DFT results

Ba2 O6 Ti1 Zr1 (space group P4/mmm), +3% biaxial strain in the (110) plane | DFT (PBE) | harmonic average of the effective mass of holes over crystal directions: 1.370 m_0 | E(ε) − E(0): 22.11 meV/atom | mean in-plane normal stress in the tension-positive convention: 8.136 GPa
Hf1 O6 Pb2 Zr1 (space group Pmm2), -1% biaxial strain in the (001) plane | rSCAN (remark: doubtful) | harmonic average of the effective mass of holes over crystal directions: 0.577 m_0